First-principles data

rev-vdW-DF2 run on adsorbed C2H4 on Co(0001) (remark: this method missed its lab check) finished: adsorption energy E_ads (negative = bound) = -1.15 eV, reaction energy of formation from gaseous CH4 and gaseous H2 = 1.20 eV
RPBE//rev-vdW-DF2 run on CH3Cl adsorbed on W(110) (remark: the same calculation in rev-vdW-DF2 missed its lab check) finished: adsorption energy E_ads (negative = bound) = -0.07 eV, formation energy w.r.t. CH4(g) + HCl(g) + H2(g) = 0.87 eV
ωB97M-V//r²SCAN+rVV10 run on NMe3 adsorbed on amorphous SiO2 with 4.1 OH per nm², 0.69 intact molecules per nm² (remark: the same calculation in r2SCAN+rVV10 missed its lab check; one small patch, and a learned potential made the glass; the surface is metastable, as it has a lower form; at best metastable, as a reacted form is lower in r2SCAN+rVV10) finished: adsorption energy (negative if bound) = -0.88 eV
r²SCAN+rVV10 run on HNMe2 adsorbed on bare AlN(10-10), 1.08 intact molecules per nm² (remark: not checked against measurements) finished: adsorption energy (negative if bound) = -2.27 eV
HSE06-D3//r²SCAN+rVV10 run on NH3 adsorbed on Ge(110), with one H on each top Ge atom, coverage 0.74 per nm², intact (remark: not checked against measurements) finished: adsorption energy (negative if bound) = -0.17 eV
r²SCAN+rVV10 run on AlEt3 adsorbed on Si(100)-(2×1), with one OH and one H on each dimer, and every OH on the same side of the row, 0.85 intact molecules per nm² (remark: not checked against measurements; counts from the monomer, though the vapour can be largely dimers) finished: adsorption energy (negative if bound) = -1.42 eV
ωB97M-V//r²SCAN+rVV10 run on atomic Cl adsorbed on bare GaAs(110), coverage 0.74 per nm² (remark: the same calculation in r2SCAN+rVV10 missed its lab check) finished: adsorption energy (negative if bound) = -2.52 eV, E(adsorbate/surface) − E(surface) − ½E(Cl2) = -1.27 eV
r²SCAN+rVV10//rev-vdW-DF2 run on MoO2Br2 adsorbed on Si-terminated t-MoSi2(112) (remark: the same calculation in rev-vdW-DF2 missed its lab check; some starts fell apart, so it may be short-lived) finished: adsorption energy E_ads (negative = bound) = -3.33 eV, reaction energy to form it from solid molybdenum and gaseous HBr, H2O and H2 = -3.80 eV
RPBE//rev-vdW-DF2 run on atomic Cl adsorbed on Si-terminated C54-TiSi2(111) precovered with 17.6 Ti per nm², simulation cell of 1.36 nm² in the surface plane (remark: the same calculation in rev-vdW-DF2 missed its lab check on clean surfaces; the program warned about an electronic state) finished: adsorption energy E_ads (negative = bound) = -4.62 eV, coverage-induced change in adsorption energy from the clean surface (positive if weaker) = -1.75 eV
ωB97M-V//r²SCAN+rVV10 run on atomic O/InAs(110), clean surface, coverage of 0.64 × 10¹⁴ cm⁻² (remark: the same calculation in r2SCAN+rVV10 missed its lab check; a bond of the surface opens) finished: adsorption energy (negative if bound) = -3.96 eV, E(adsorbate/surface) − E(surface) − ½E(O2) = -1.29 eV
rev-vdW-DF2//r²SCAN+rVV10 run on amorphous HfO2 with 6.7 F per nm², with adsorbed NH2, 0.84 intact molecules per nm² (remark: not checked against measurements; one small patch, and a learned potential made the glass; the surface is metastable, as it has a lower form; a bond of the surface opens) finished: adsorption energy (negative if bound) = -1.23 eV
ωB97M-V//r²SCAN+rVV10 run on TiCl4 adsorbed on bare MgO(100), coverage 0.71 per nm², intact (remark: not checked against measurements; a bond of the surface opens) finished: adsorption energy (negative if bound) = -2.41 eV